Computed values

- ordered W$_{0.5}$Mo$_{0.5}$Si$_2$(100) surface in C2/m, no. 12, 15.6 Å thick layer: GGA-PBE (remark: doubtful: it includes the strain energy of another functional's geometry) surface energy 2.5 J m⁻²
- Mn2SSe in P3m1, (11-20) surface, 8.0 Å film: GGA-PBEsol (remark: not the ground state) surface energy 0.5 J m⁻²
- B27 TiSi(100) surface, 6.5 Å thick layer: vdW-DF-C09 (remark: doubtful: it includes the strain energy of another functional's geometry) surface energy 2.8 J m⁻²
- CSi$_3$(11$\bar{2}$0) surface in P3m1, no. 156, 10.1 Å thick layer: PET-OMAD-S (machine-learned potential) surface energy 0.7 J m⁻²